First-principles data

* magnesium tin oxide MgSn<sub>5</sub>O<sub>6</sub> (P4mm), +1.5% (001) biaxial strain: r2SCAN+D3(BJ) volume 17.6 Å³/atom